First-principles data

Formula, Space group, Functional, B0 [GPa]
Ba2PdO3, Immm, r²SCAN, 97